Calculated properties

Calculations on W substituting for Sn in alpha-PbO2-type SnO2 (space group Pbcn) (1 in 8) with mBEEF (remark: doubtful: differences from other cells or methods may come from unequal k-meshes, smearings or other settings) yield a largest spin moment on one atom of 1.416 μB.
With r2SCAN+D3(BJ)-ATM, we obtain for antimony incorporated on the tellurium sublattice (Sb_Te) (site 2 of 2) in ordered AgGaSe0.5Te1.5 (space group C2, monoclinic) (1-in-12 replacement) a substitution energy of 1.21 eV.
With LDA, we obtain for Ga substituting for Zn in BeZnSi2As4 (space group I-4) (1 in 4) a computed widest gap near the Fermi level of 1.015 eV and a computed gap between filled and empty levels of 0.000 eV.
With HISS, we obtain for ordered In0.5Al0.5As0.5P0.25Sb0.25 (space group Cm, monoclinic) (remark: doubtful: it includes the strain energy of another functional's geometry) an energy of mixing from In2Al2P3Sb and In2Al2As3Sb in the Cm structure of 1.620 meV/atom.
With PET-OMat-S (machine-learned potential), we obtain for YIr4Ge6 (space group I-42m, tetragonal) a volume of 18.2 Å³ per atom.
Calculations on vanadium incorporated on the molybdenum sublattice in Hf2MoO6 (space group P-1, triclinic) (1-in-4 replacement) with HSE06 (remark: doubtful) yield a computed widest gap near the Fermi level of 1.066 eV.
With WC, we obtain for a neutral zinc vacancy (V_Zn) (site 1 of 4) in HgZn2SeTe2 (space group Pm, monoclinic) (24 atoms per supercell) a computed widest gap near the Fermi level of 0.397 eV and a computed gap between filled and empty levels of 0.000 eV.
With PET-OMat-S (machine-learned potential), we obtain for a neutral cobalt-on-iridium antisite defect (Co_Ir) in Ti4Ir2Co (space group R-3m, rhombohedral) (vs. pure elements, 28 atoms/cell) a formation energy of 1.22 eV.
With BEEF-vdW, we obtain for a neutral Pt interstitial in Ba2Pt6GaGe (space group R-3m) (30-atom cell, from the pure elements) (remark: doubtful: it includes the strain energy of another functional's geometry) a formation energy of 1.24 eV.
Calculations on Cs2LiMnO4 (space group Cmc21, orthorhombic) with HSE03 yield a computed widest gap near the Fermi level of 3.410 eV, a computed gap between filled and empty levels of 3.410 eV and a largest spin moment on one atom of 1.629 μB.
Calculations on TiV3S8 (space group Immm, orthorhombic) with MACE-MPA-0 (machine-learned potential) yield a highest zone-centre vibration of the computed cell of 366.4 cm⁻¹.
Calculations on a (101)-oriented WIr5Al4 surface (space group P4/mmm, tetragonal) (11.4 Å slab) with r2SCAN+D3(BJ)+SOC yield a density of states within about 0.2 eV of the Fermi level of 0.352 states/eV per atom.